Computed values

compound	space group	case	method	remark	result
CsK$_2$I$_2$Br	Cmmm	-	HSEsol	-	calculated VBM–CBM gap 4.75 eV
tiemannite (HgSe)	-	Tl replacing Hg, substituted fraction x = 1/16	DFT-HSE06	doubtful: it includes the strain energy of another functional's geometry	substitution energy E$_{sub}$ 0.42 eV
FeCo$_5$	P$\bar{6}$2m	(10$\bar{1}$0) face, film thickness 14.8 Å	DFT-HSE06	doubtful: the cells may be in different spin or electronic states, so their differences needn't come from the stated change	net magnetic moment μ 2.08 μB per atom
ordered Ta$_{0.25}$Nb$_{0.75}$Se$_2$	P$\bar{3}$m1	-	PET-MAD-S 1.6 (machine-learned potential)	doubtful: it includes the strain energy of another functional's geometry	mixing energy relative to TaSe$_2$ and NbSe$_2$ in the P$\bar{3}$m1 structure 1.925 meV per atom